When SnSe2(1 0 0) surface in P2/m is calculated with r2SCAN+rVV10, the surface energy is 0.24 J/m^2.
When Sc3CoGa2(0 0 1) surface in P4/mmm is calculated with r2SCAN meta-GGA, the surface energy is 1.57 J/m^2.
When B4As3S4(0001) surface in P-3 is calculated with r2SCAN+rVV10, the surface energy is 0.11 J/m^2.
When Li2MgGeSe4(1 2 0) surface in Pmn21 is calculated with r2SCAN+rVV10, the surface energy is 0.39 J/m^2.
We ran r2SCAN meta-GGA on the (101) surface of Pt2CoAl in P4/mmm and found that its surface energy is 2.00 J/m^2.
When Pt5Ge(01-11) surface in P-3m1 is calculated with r2SCAN+rVV10, the surface energy is 1.73 J/m^2.
When La2BeAl2O7(2 0 1) surface in P-421m is calculated with r2SCAN meta-GGA, the surface energy is 1.09 J/m^2.
When BiPtO(0 0 1) surface in P4/nmm is calculated with r2SCAN+rVV10, the surface energy is 0.52 J/m^2.